Relaxed structures from a DFT study of interstitial H near the interface of SiO2 on relaxed Si0.75Ge0.25(001)

They can include metastable forms and reference structures, such as a clean host or a free molecule. Learned potentials proposed many of the starting structures, and made any amorphous part.

A periodic cell (Ge24H5O72Si112, charge +1), relaxed in r2SCAN:
213
Lattice="10.9898 0 0 0 10.9898 0 0.0872 0.6446 30.3031" pbc="T T T"
H 2.728 8.358 0.036
O 10.642 5.242 0.118
O 10.91 0.371 0.296
O 5.292 9.132 0.428
O 3.509 10.961 0.379
Ge 6.612 1.222 0.543
Ge 1.73 7.333 0.558
Si 4.705 4.74 0.706
Si 6.583 6.292 0.724
Si 0.956 1.532 0.824
Si 9.862 10.2 0.803
Si 9.502 4.371 0.883
Si 5.773 8.248 1.734
Si 2.737 0.408 1.801
Si 5.591 2.923 1.928
Si 2.881 5.712 1.894
Si 0.111 8.507 1.936
Si 8.203 0.223 2.059
Si 10.826 2.973 2.175
Si 8.214 5.673 2.255
Si 4.214 7.116 3.24
Si 1.542 9.836 3.242
Si 4.147 1.623 3.262
Si 1.444 4.343 3.261
Si 9.689 7.157 3.326
Si 6.94 9.682 3.28
Si 9.531 1.564 3.483
Si 6.927 4.17 3.462
Ge 5.5 0.129 4.606
Si 2.86 8.467 4.646
Ge 0.066 0.149 4.669
Si 2.798 2.977 4.656
Ge 0.055 5.703 4.67
Ge 5.505 5.657 4.683
Si 8.335 8.461 4.726
Si 8.274 2.92 4.881
Ge 6.87 1.498 6.133
Ge 1.439 1.59 6.07
Si 4.128 4.304 6.097
Si 9.682 4.327 6.123
Ge 1.461 7.103 6.065
Ge 6.945 7.052 6.08
Si 4.16 9.797 6.079
Si 9.681 9.796 6.115
Si 5.537 8.445 7.44
Si 2.809 0.178 7.45
Si 5.497 2.93 7.467
Si 0.051 2.951 7.466
Si 2.792 5.683 7.46
Si 8.308 5.674 7.481
Si 0.051 8.438 7.476
Si 8.311 11.147 7.483
Si 4.14 1.568 8.825
Si 9.662 1.573 8.811
Si 1.432 4.298 8.812
Si 6.928 4.276 8.804
Si 4.16 7.074 8.793
Si 9.651 7.069 8.825
Si 1.446 9.794 8.819
Si 6.926 9.78 8.809
Si 8.313 2.936 10.179
Si 2.803 2.953 10.18
Ge 11.005 5.643 10.187
Ge 5.518 5.661 10.164
Si 2.817 8.43 10.186
Si 8.28 8.439 10.175
Ge 0.047 11.168 10.198
Ge 5.539 11.166 10.189
Ge 1.452 1.602 11.613
Ge 6.949 1.588 11.609
Si 4.146 4.294 11.573
Si 9.64 4.269 11.601
Ge 1.434 7.028 11.58
Ge 6.911 7.063 11.582
Si 4.171 9.781 11.578
Si 9.627 9.781 11.553
Si 8.274 5.649 12.939
Si 10.967 8.392 12.886
Si 2.855 11.173 12.942
Si 0.042 2.966 13.005
Si 5.546 3.004 12.953
Si 2.783 5.607 12.979
Si 5.503 8.418 12.975
Si 8.327 11.153 12.966
Si 1.375 9.775 14.132
Si 4.25 1.591 14.289
Si 9.654 1.591 14.326
Si 4.08 7.041 14.305
Si 9.647 6.981 14.283
Si 6.967 9.738 14.284
Si 1.441 4.267 14.427
Si 6.87 4.398 14.358
Si 8.279 3.009 15.631
Si 2.642 8.41 15.558
Ge 0.069 11.132 15.623
Si 2.822 2.817 15.741
Si 8.332 8.375 15.652
Ge 5.672 11.166 15.651
Ge 0.061 5.722 15.801
Ge 5.456 5.802 15.792
Ge 3.742 10.139 16.697
Si 1.999 0.808 16.828
Si 10.121 9.334 16.845
Si 7.095 1.571 17.002
Si 0.878 7.691 16.96
Si 4.19 4.225 17.079
Si 6.873 7.247 17.134
Ge 9.734 4.146 17.167
H 10.729 3.086 17.658
O 8.31 0.939 17.946
O 3.227 5.036 18.192
O 7.507 6.154 18.158
O 6.27 8.399 18.189
H 3.92 9.745 18.157
Si 5.46 2.619 18.273
O 9.739 9.759 18.408
O 1.825 0.649 18.5
O 1.112 7.58 18.619
O 4.321 1.503 18.692
Si 8.725 5.422 18.924
Si 8.841 10.92 19.077
O 0.821 5.095 19.34
Si 2.874 1.485 19.404
O 2.179 2.923 19.43
Si 2.307 4.498 19.407
O 9.735 6.593 19.471
Si 6.456 9.052 19.643
O 6.096 3.084 19.702
Si 0.349 6.61 19.662
O 7.512 10.249 19.741
O 9.712 0.704 20.223
O 8.075 4.726 20.253
O 5.034 9.607 20.264
Si 6.634 4.178 20.735
O 2.931 4.895 20.843
O 5.531 5.371 20.805
O 6.897 7.928 20.759
O 3.137 1.003 20.921
O 3.8 7.35 20.868
O 0.765 6.951 21.19
Si 4.108 8.842 21.319
Si 4.104 5.827 21.366
Si 10.256 11.305 21.697
O 2.854 9.627 21.898
O 9.959 9.725 21.866
O 0.853 0.483 21.979
Si 2.431 11.208 22.125
O 6.784 3.481 22.177
Si 6.812 7.921 22.348
Si 0.472 6.666 22.745
O 5.226 8.598 22.676
O 9.446 1.122 22.831
O 4.054 5.802 22.978
O 6.84 6.467 22.967
O 10.992 5.17 23.137
O 7.833 8.874 23.097
O 10.162 7.512 23.169
Si 9.458 8.938 23.168
H 4.804 8.316 23.547
O 3.013 0.601 23.577
O 1.81 7.026 23.611
O 5.037 2.218 23.742
Si 6.382 3.091 23.686
Si 9.104 1.847 24.235
Si 3.152 6.345 24.208
O 7.539 2.177 24.308
O 9.974 3.18 24.334
Si 10.102 4.764 24.437
O 6.228 4.474 24.54
O 8.65 5.48 24.528
Si 7.093 5.835 24.455
Si 3.939 1.429 24.623
O 9.809 9.602 24.55
O 4.088 7.518 24.905
O 2.879 5.171 25.244
O 3.017 2.538 25.34
O 9.427 0.955 25.532
O 6.578 6.971 25.505
O 10.877 5.175 25.78
Si 10.064 10.505 25.829
O 4.622 11.466 25.75
O 0.677 10.609 26.007
Si 3.175 3.894 26.192
Si 5.19 7.549 26.162
O 5.242 9.086 26.649
O 4.622 4.001 26.891
O 9.395 9.829 27.134
Si 4.49 10.486 27.056
O 2.913 10.227 27.297
O 2.15 3.892 27.403
Si 10.597 5.136 27.371
O 4.788 6.572 27.366
Si 1.435 10.842 27.421
O 1.375 1.424 27.726
O 9.1 5.673 27.69
O 10.717 3.608 27.949
Si 5.145 5.087 27.97
O 0.692 6.152 28.03
O 6.723 4.787 28.056
Si 1.179 2.931 28.246
O 5.071 11.096 28.445
O 0.617 10.024 28.545
Si 10.05 9.529 28.585
Si 7.963 5.478 28.824
O 10.099 7.977 28.969
O 4.455 4.987 29.422
Si 0.331 6.976 29.389
O 7.377 6.853 29.496
H 7.409 2.394 29.608
O 9.228 10.318 29.719
O 1.566 2.99 29.8
O 8.554 4.511 29.995
Si 5.075 11.236 30.095

A periodic cell (Ge24H5O72Si112, net moment 1 μB), relaxed in r2SCAN:
213
Lattice="10.9898 0 0 0 10.9898 0 0.0872 0.6446 30.3031" pbc="T T T"
H 2.73 8.347 0.032
O 10.642 5.244 0.13
O 10.916 0.388 0.301
O 5.278 9.129 0.425
O 3.5 10.96 0.376
Ge 6.598 1.21 0.534
Ge 1.725 7.323 0.542
Si 4.689 4.705 0.702
Si 6.564 6.268 0.715
Si 0.951 1.552 0.842
Si 9.865 10.207 0.778
Si 9.505 4.369 0.892
Si 5.765 8.235 1.718
Si 2.734 0.408 1.796
Si 5.592 2.91 1.935
Si 2.872 5.701 1.884
Si 0.108 8.506 1.917
Si 8.199 0.213 2.043
Si 10.814 2.974 2.202
Si 8.203 5.67 2.252
Si 4.208 7.105 3.23
Si 1.536 9.832 3.231
Si 4.146 1.614 3.264
Si 1.443 4.342 3.267
Si 9.685 7.156 3.314
Si 6.938 9.671 3.267
Si 9.517 1.552 3.486
Si 6.927 4.162 3.464
Ge 5.501 0.119 4.6
Si 2.856 8.461 4.636
Ge 0.063 0.143 4.664
Si 2.798 2.972 4.656
Ge 0.05 5.705 4.666
Ge 5.501 5.652 4.678
Si 8.334 8.457 4.718
Si 8.269 2.912 4.885
Ge 6.865 1.491 6.133
Ge 1.436 1.585 6.065
Si 4.127 4.3 6.096
Si 9.68 4.323 6.12
Ge 6.944 7.048 6.073
Ge 1.458 7.102 6.061
Si 4.158 9.789 6.072
Si 9.678 9.791 6.111
Si 2.809 0.174 7.445
Si 5.537 8.441 7.435
Si 0.051 2.949 7.463
Si 5.495 2.927 7.466
Si 2.791 5.681 7.456
Si 8.307 5.671 7.477
Si 0.05 8.437 7.474
Si 8.31 11.144 7.48
Si 4.139 1.565 8.822
Si 9.663 1.571 8.808
Si 1.433 4.297 8.809
Si 6.928 4.273 8.802
Si 4.16 7.072 8.79
Si 9.65 7.067 8.821
Si 1.446 9.792 8.816
Si 6.926 9.778 8.805
Si 8.315 2.934 10.175
Si 2.804 2.952 10.178
Ge 11.007 5.643 10.183
Ge 5.52 5.661 10.162
Si 2.819 8.43 10.183
Si 8.281 8.438 10.171
Ge 0.05 11.168 10.196
Ge 5.541 11.166 10.186
Si 9.63 9.78 11.55
Ge 1.454 1.603 11.613
Ge 6.952 1.587 11.607
Si 4.148 4.293 11.571
Si 9.643 4.268 11.596
Ge 1.438 7.029 11.577
Ge 6.912 7.065 11.579
Si 4.173 9.782 11.576
Si 8.281 5.652 12.932
Si 10.973 8.394 12.884
Si 2.86 11.175 12.942
Si 0.044 2.967 13.002
Si 5.551 3.006 12.951
Si 2.786 5.608 12.977
Si 5.505 8.42 12.972
Si 8.331 11.152 12.964
Si 1.379 9.779 14.133
Si 4.256 1.594 14.29
Si 9.659 1.591 14.324
Si 4.082 7.044 14.303
Si 9.655 6.981 14.278
Si 6.97 9.739 14.284
Si 1.441 4.27 14.424
Si 6.877 4.404 14.35
Si 8.287 3.017 15.621
Si 2.646 8.416 15.558
Si 8.338 8.371 15.644
Ge 0.078 11.137 15.627
Si 2.826 2.823 15.736
Ge 5.68 11.17 15.654
Ge 0.063 5.723 15.805
Ge 5.469 5.81 15.783
Ge 3.75 10.142 16.7
Si 2.011 0.817 16.835
Si 10.118 9.339 16.842
Si 7.112 1.581 16.999
Si 0.879 7.699 16.963
Si 4.2 4.234 17.065
Si 6.888 7.246 17.14
Ge 9.747 4.133 17.169
H 10.754 3.069 17.621
O 8.359 0.969 17.908
O 7.521 6.107 18.11
O 3.266 5.076 18.17
O 6.319 8.388 18.189
H 3.94 9.739 18.152
Si 5.463 2.623 18.262
O 9.727 9.764 18.395
O 1.838 0.673 18.5
O 1.107 7.595 18.615
O 4.34 1.494 18.677
Si 8.727 5.407 18.923
Si 8.836 10.937 19.065
O 0.856 5.105 19.297
Si 2.896 1.507 19.407
O 2.235 2.96 19.369
Si 2.354 4.536 19.398
O 9.745 6.58 19.428
O 6.076 3.143 19.671
Si 0.356 6.603 19.653
Si 6.461 9.063 19.657
O 7.473 10.315 19.676
O 9.714 0.706 20.21
O 8.072 4.726 20.249
O 5.008 9.587 20.179
Si 6.607 4.223 20.728
O 2.963 4.925 20.834
O 5.533 5.429 20.797
O 7.003 8.002 20.772
O 3.132 1.073 20.932
O 3.78 7.391 20.892
O 0.741 6.906 21.186
Si 4.11 5.892 21.391
Si 4.195 8.868 21.392
Si 10.257 11.3 21.689
O 2.873 9.665 21.84
O 9.95 9.724 21.855
O 0.852 0.489 21.952
O 6.721 3.482 22.147
Si 2.435 11.208 22.107
Si 6.745 8.036 22.378
O 5.271 8.693 22.617
Si 0.432 6.617 22.741
O 9.444 1.136 22.812
O 6.856 6.536 22.945
O 4.066 5.816 23
O 10.906 5.128 23.119
O 10.136 7.489 23.141
O 7.846 8.912 23.159
Si 9.457 8.929 23.163
O 2.983 0.62 23.57
O 1.764 6.928 23.614
Si 6.321 3.116 23.663
O 4.958 2.276 23.767
Si 9.03 1.831 24.21
O 7.466 2.162 24.246
Si 3.117 6.279 24.23
O 9.889 3.165 24.39
Si 10.031 4.755 24.439
Si 7.047 5.882 24.414
O 6.204 4.501 24.501
H 2.019 9.298 24.546
O 9.943 9.583 24.524
Si 3.923 1.392 24.635
O 8.602 5.498 24.556
O 2.8 4.987 25.126
O 3.901 7.362 25.138
O 9.285 0.899 25.495
O 2.995 2.405 25.479
O 6.504 6.957 25.508
O 4.664 11.412 25.714
O 10.841 5.163 25.772
Si 10.044 10.513 25.803
O 0.628 10.777 26.041
Si 3.155 3.839 26.19
Si 5.123 7.504 26.2
O 5.196 9.044 26.692
O 4.612 4.021 26.864
Si 4.478 10.462 27.03
O 9.4 9.792 27.104
O 2.89 10.268 27.273
O 2.163 3.91 27.438
Si 10.577 5.129 27.357
Si 1.425 10.891 27.44
O 4.861 6.572 27.496
O 9.08 5.652 27.702
O 1.399 1.441 27.868
O 10.719 3.614 27.964
Si 5.143 5.051 27.99
O 0.663 6.157 28.02
O 6.714 4.698 28.113
Si 1.189 2.97 28.292
O 5.05 11.088 28.432
O 0.616 10.007 28.528
Si 10.048 9.523 28.559
Si 7.951 5.431 28.834
O 10.079 7.98 28.991
O 4.44 4.896 29.442
Si 0.312 6.972 29.381
O 7.373 6.812 29.504
H 7.402 2.391 29.609
O 9.235 10.339 29.69
O 1.546 3.073 29.857
O 8.567 4.484 30.014
Si 5.058 11.226 30.072

A periodic cell (Ge24H5O72Si112, net moment 1 μB), relaxed in r2SCAN:
213
Lattice="10.9898 0 0 0 10.9898 0 0.0872 0.6446 30.3031" pbc="T T T"
H 2.721 8.36 0.011
O 10.638 5.232 0.095
O 10.906 0.389 0.292
O 5.294 9.14 0.419
O 3.5 10.972 0.379
Ge 6.606 1.24 0.555
Ge 1.73 7.346 0.572
Si 4.705 4.761 0.729
Si 6.581 6.314 0.741
Si 0.952 1.542 0.845
Si 9.857 10.218 0.81
Si 9.5 4.382 0.89
Si 5.762 8.269 1.748
Si 2.734 0.415 1.815
Si 5.583 2.94 1.943
Si 2.879 5.727 1.911
Si 0.107 8.528 1.945
Si 8.2 0.238 2.068
Si 10.821 2.987 2.19
Si 8.218 5.69 2.261
Si 4.208 7.142 3.249
Si 4.138 1.639 3.272
Si 1.441 4.36 3.274
Si 9.687 7.178 3.335
Si 6.935 9.698 3.288
Si 1.544 9.852 3.25
Si 9.524 1.581 3.497
Si 6.928 4.186 3.471
Ge 5.491 0.141 4.609
Ge 0.053 0.157 4.673
Si 2.791 2.994 4.659
Ge 0.046 5.719 4.679
Ge 5.496 5.669 4.684
Si 2.854 8.483 4.651
Si 8.331 8.476 4.727
Si 8.268 2.936 4.889
Ge 6.862 1.515 6.141
Ge 1.431 1.606 6.074
Si 4.118 4.316 6.104
Si 9.671 4.339 6.134
Ge 1.457 7.122 6.076
Ge 6.94 7.069 6.086
Si 4.15 9.81 6.085
Si 9.668 9.805 6.126
Si 5.522 8.459 7.44
Si 2.799 0.186 7.451
Si 8.301 0.166 7.486
Si 5.482 2.945 7.469
Si 0.036 2.963 7.467
Si 2.784 5.689 7.461
Si 8.298 5.683 7.483
Si 0.034 8.45 7.48
Si 4.125 1.581 8.824
Si 9.648 1.587 8.811
Si 1.426 4.304 8.81
Si 6.919 4.284 8.804
Si 4.143 7.09 8.791
Si 9.634 7.084 8.825
Si 1.438 9.8 8.819
Si 6.917 9.79 8.807
Si 8.299 2.944 10.174
Si 2.789 2.963 10.174
Ge 10.988 5.646 10.178
Ge 5.5 5.669 10.157
Si 2.803 8.438 10.182
Si 8.267 8.448 10.168
Ge 0.03 11.173 10.191
Ge 5.52 11.171 10.183
Si 9.61 9.787 11.549
Ge 1.438 1.611 11.608
Ge 6.934 1.597 11.606
Si 4.128 4.301 11.569
Si 9.622 4.275 11.598
Ge 1.418 7.036 11.576
Ge 6.897 7.073 11.577
Si 4.154 9.785 11.576
Si 5.526 3.013 12.944
Si 8.258 5.654 12.927
Si 10.944 8.398 12.877
Si 2.838 11.175 12.932
Si 11.012 2.97 12.995
Si 2.765 5.609 12.969
Si 5.484 8.422 12.967
Si 8.309 11.155 12.957
Si 1.356 9.779 14.122
Si 4.232 1.596 14.278
Si 9.635 1.595 14.315
Si 6.853 4.406 14.348
Si 4.059 7.047 14.294
Si 9.624 6.988 14.274
Si 6.95 9.741 14.278
Si 1.424 4.269 14.414
Si 2.624 8.417 15.548
Si 8.257 3.013 15.618
Ge 0.051 11.135 15.615
Ge 5.654 11.171 15.643
Si 2.802 2.817 15.73
Si 8.309 8.377 15.651
Ge 11.034 5.728 15.786
Ge 5.438 5.812 15.784
Ge 3.727 10.142 16.694
Si 1.982 0.81 16.823
Si 10.1 9.338 16.837
Si 0.86 7.697 16.948
Si 7.079 1.576 16.996
Ge 9.718 4.148 17.148
Si 4.173 4.226 17.06
Si 6.851 7.254 17.142
H 10.713 3.092 17.647
O 8.304 0.957 17.94
O 3.21 5.035 18.179
O 7.484 6.142 18.151
O 6.264 8.392 18.215
H 3.909 9.747 18.154
Si 5.44 2.624 18.264
O 9.715 9.762 18.403
O 1.807 0.654 18.498
O 1.096 7.582 18.612
O 4.307 1.509 18.701
Si 8.711 5.418 18.906
Si 8.818 10.926 19.068
O 0.808 5.095 19.338
Si 2.856 1.486 19.403
O 2.163 2.926 19.435
Si 2.295 4.5 19.394
O 9.718 6.591 19.457
Si 0.331 6.609 19.644
O 6.064 3.107 19.697
Si 6.438 9.06 19.668
O 7.481 10.277 19.729
O 9.698 0.7 20.219
O 8.068 4.723 20.244
O 5.009 9.604 20.267
Si 6.62 4.197 20.721
O 2.928 4.906 20.826
O 5.528 5.398 20.807
O 6.923 7.969 20.796
O 3.105 1.012 20.926
O 3.772 7.371 20.902
O 0.736 6.942 21.183
Si 4.093 5.851 21.344
Si 4.156 8.849 21.407
Si 10.232 11.294 21.692
O 2.857 9.632 21.927
O 9.901 9.722 21.872
O 0.828 11.441 21.987
Si 2.414 11.197 22.125
O 6.767 3.5 22.169
Si 6.719 7.988 22.39
Si 0.419 6.659 22.726
O 5.196 8.596 22.709
O 9.434 1.136 22.823
O 4.02 5.758 22.973
O 6.828 6.5 22.974
O 10.969 5.159 23.141
O 10.112 7.497 23.153
O 7.793 8.888 23.166
Si 9.41 8.931 23.174
O 2.975 0.633 23.582
O 1.766 7.009 23.611
O 5.024 2.232 23.736
Si 6.366 3.11 23.674
H 4.472 8.08 24.098
Si 9.085 1.844 24.23
Si 3.088 6.284 24.158
O 7.525 2.201 24.299
O 9.969 3.168 24.368
Si 10.087 4.755 24.449
Si 7.086 5.844 24.43
O 6.205 4.492 24.533
O 8.634 5.468 24.539
O 9.848 9.574 24.549
Si 3.917 1.451 24.611
O 4.082 7.535 24.867
O 3.011 2.579 25.329
O 2.897 5.223 25.305
O 9.376 0.927 25.516
O 6.576 6.977 25.512
O 10.871 5.185 25.782
Si 10.053 10.496 25.823
O 4.597 11.494 25.752
O 0.661 10.646 26.01
Si 3.177 3.904 26.22
Si 5.244 7.565 26.215
O 5.221 9.108 26.629
O 4.627 4.004 26.908
O 9.392 9.82 27.132
Si 4.469 10.521 27.061
O 2.897 10.235 27.285
O 2.152 3.907 27.424
Si 10.595 5.156 27.378
O 4.753 6.574 27.352
Si 1.422 10.864 27.424
O 1.385 1.446 27.73
O 9.097 5.692 27.693
O 10.717 3.626 27.95
O 6.724 4.825 28.044
Si 5.143 5.091 27.99
O 0.692 6.177 28.021
Si 1.174 2.947 28.267
O 5.059 11.107 28.445
O 0.609 10.041 28.543
Si 10.044 9.538 28.593
Si 7.963 5.504 28.835
O 10.099 7.987 28.975
O 4.454 5.01 29.432
Si 0.337 6.988 29.398
O 7.365 6.876 29.495
H 7.387 2.402 29.604
O 9.224 10.338 29.717
O 1.561 3.005 29.816
O 8.543 4.527 29.997
Si 5.07 11.251 30.11

A periodic cell (Ge24H5O72Si112, net moment 1 μB), relaxed in r2SCAN:
213
Lattice="10.9898 0 0 0 10.9898 0 0.0872 0.6446 30.3031" pbc="T T T"
O 10.421 5.384 0.055
O 10.915 0.368 0.299
O 5.296 9.105 0.395
O 3.487 10.918 0.416
Ge 1.658 7.316 0.514
Ge 6.584 1.214 0.558
Si 4.655 4.725 0.696
Si 6.557 6.261 0.726
Si 9.861 10.199 0.814
Si 0.975 1.507 0.856
Si 9.452 4.383 0.899
Si 5.759 8.234 1.722
Si 2.726 0.365 1.85
Si 5.55 2.916 1.93
Si 2.839 5.716 1.875
Si 0.085 8.496 1.943
Si 8.193 0.222 2.057
Si 10.834 2.997 2.148
Si 8.165 5.653 2.289
Si 4.185 7.12 3.22
Si 4.128 1.612 3.28
Si 1.436 4.349 3.267
Si 9.659 7.146 3.331
Si 6.928 9.673 3.272
Si 1.523 9.81 3.261
Si 9.524 1.584 3.463
Si 6.88 4.149 3.482
Ge 5.488 0.114 4.605
Ge 0.038 0.145 4.659
Si 2.779 2.975 4.657
Ge 5.46 5.649 4.68
Ge 0.03 5.696 4.674
Si 2.845 8.45 4.651
Si 8.314 8.454 4.723
Si 8.256 2.909 4.877
Ge 6.86 1.486 6.137
Ge 1.417 1.585 6.068
Si 4.099 4.294 6.109
Si 9.656 4.315 6.126
Ge 6.919 7.046 6.076
Ge 1.444 7.094 6.074
Si 4.142 9.785 6.08
Si 9.655 9.788 6.116
Si 2.79 0.166 7.444
Si 5.512 8.437 7.439
Si 0.024 2.941 7.463
Si 5.478 2.922 7.462
Si 2.768 5.667 7.467
Si 8.284 5.663 7.474
Si 0.025 8.433 7.471
Si 8.294 11.131 7.487
Si 4.119 1.56 8.818
Si 9.639 1.565 8.81
Si 1.412 4.281 8.813
Si 6.913 4.262 8.799
Si 4.134 7.07 8.79
Si 9.625 7.064 8.816
Si 1.431 9.779 8.813
Si 6.909 9.766 8.808
Si 2.785 2.943 10.17
Si 8.293 2.924 10.171
Ge 5.494 5.647 10.152
Ge 10.976 5.628 10.178
Si 2.798 8.422 10.179
Si 8.262 8.426 10.165
Ge 5.513 11.152 10.182
Ge 11.016 11.151 10.187
Si 9.606 9.766 11.544
Ge 1.436 1.589 11.603
Ge 6.928 1.579 11.606
Si 4.125 4.281 11.568
Si 9.614 4.252 11.599
Ge 1.415 7.017 11.571
Ge 6.894 7.049 11.572
Si 4.15 9.766 11.578
Si 5.523 2.997 12.947
Si 8.248 5.629 12.927
Si 10.944 8.38 12.871
Si 2.836 11.161 12.934
Si 11.013 2.948 12.99
Si 2.766 5.593 12.966
Si 5.483 8.4 12.962
Si 8.306 11.135 12.952
Si 1.355 9.764 14.119
Si 4.23 1.584 14.284
Si 9.637 1.572 14.31
Si 4.062 7.029 14.296
Si 9.625 6.964 14.26
Si 6.949 9.719 14.272
Si 1.429 4.247 14.407
Si 6.843 4.39 14.362
Si 2.63 8.406 15.54
Si 8.261 2.991 15.612
Si 8.318 8.352 15.634
Ge 0.055 11.118 15.617
Ge 5.651 11.149 15.64
Si 2.809 2.817 15.742
Ge 0.044 5.701 15.77
Ge 5.425 5.8 15.811
Ge 3.72 10.132 16.699
Si 1.984 0.814 16.821
Si 10.112 9.303 16.822
Si 0.871 7.661 16.926
Si 7.093 1.542 16.983
Ge 9.73 4.122 17.141
Si 4.18 4.203 17.109
Si 6.873 7.236 17.138
H 10.736 3.076 17.644
O 8.332 0.91 17.9
O 7.509 6.124 18.149
O 6.312 8.391 18.204
H 3.902 9.735 18.16
Si 5.474 2.596 18.266
O 3.244 4.933 18.309
O 9.719 9.702 18.393
O 1.801 0.694 18.497
O 1.125 7.52 18.588
O 4.312 1.505 18.69
Si 8.727 5.387 18.902
Si 8.849 10.896 19.042
Si 2.888 1.436 19.432
Si 2.336 4.444 19.548
O 0.852 5.058 19.47
O 9.746 6.55 19.46
Si 0.354 6.584 19.642
O 2.214 2.869 19.674
O 6.103 3.059 19.704
Si 6.488 9.04 19.667
O 7.51 10.281 19.735
O 9.784 0.689 20.141
O 8.093 4.692 20.243
O 5.032 9.553 20.242
Si 6.657 4.144 20.737
O 5.55 5.333 20.828
O 7.014 7.94 20.767
O 3.201 0.8 20.886
O 2.941 4.914 20.976
O 3.823 7.335 20.991
O 0.714 7.054 21.176
Si 4.162 5.82 21.444
Si 4.274 8.812 21.455
Si 10.305 11.305 21.622
O 9.853 9.77 21.843
O 0.907 11.331 21.953
O 2.932 9.52 22.082
O 6.817 3.441 22.175
Si 2.49 11.124 22.151
Si 6.793 7.925 22.367
O 9.587 1.237 22.721
Si 0.498 6.835 22.729
O 5.344 8.617 22.671
O 6.858 6.423 22.936
O 4.15 5.759 23.079
H 2.345 8.145 23.154
O 7.895 8.736 23.191
Si 9.449 9.072 23.226
O 0.173 5.39 23.295
O 10.451 7.825 23.389
O 2.022 7.259 23.484
O 3.043 0.668 23.568
Si 6.48 3.061 23.701
O 5.052 2.334 23.811
O 9.676 3.463 23.957
Si 9.158 1.96 24.092
O 7.554 1.979 24.224
Si 3.289 6.338 24.292
Si 10.091 4.912 24.447
Si 7.183 5.91 24.443
O 9.659 9.946 24.519
Si 3.948 1.497 24.638
O 6.551 4.427 24.588
O 8.791 5.861 24.567
O 2.635 5.187 25.161
O 4.014 7.456 25.158
O 2.992 2.596 25.333
O 9.761 1.31 25.443
O 6.567 6.978 25.502
O 4.616 0.559 25.781
Si 10.135 10.767 25.793
O 10.836 4.903 25.853
O 0.749 10.619 25.955
Si 3.088 3.968 26.164
Si 5.253 7.608 26.235
O 5.338 9.168 26.63
O 4.555 4.267 26.752
O 9.42 10.171 27.112
Si 4.526 10.523 27.056
O 2.958 10.167 27.256
O 2.147 3.903 27.435
Si 10.558 4.993 27.445
Si 1.504 10.831 27.384
O 4.951 6.721 27.541
O 1.496 1.415 27.685
O 9.052 5.516 27.712
Si 5.124 5.159 27.991
O 0.627 6.075 28.029
O 10.742 3.499 28.079
O 6.662 4.698 28.111
Si 1.244 2.882 28.293
Si 10.064 9.635 28.51
O 0.648 10.072 28.513
O 5.046 11.139 28.46
O 10.094 8.041 28.686
Si 7.92 5.377 28.866
Si 0.231 7.019 29.306
O 4.379 4.973 29.405
O 7.385 6.783 29.508
H 7.35 2.35 29.591
O 9.252 10.303 29.72
O 1.673 2.914 29.831
O 8.508 4.425 30.048
Si 5.055 11.228 30.121
H 2.75 8.973 30.276
